germanium-I, defect pair of a substitutional sulfur impurity and a substitutional phosphorus impurity, at the measured lattice, charge +1, atom: Ge with 1 S at 2.37 Å and 3 Ge at 2.42 to 2.47 Å, 2.4 Å from the defect | r2SCAN ΔSCF (remark: such values missed their lab check; one k-point can split like atoms by about 0.3 eV) | Ge 2p binding energy shift with respect to the pristine bulk 0.76 eV | initial-state Ge 2p binding-energy shift with respect to the pristine crystal 0.71 eV | core-hole screening component of the germanium 2p XPS chemical shift vs. the defect-free crystal 0.05 eV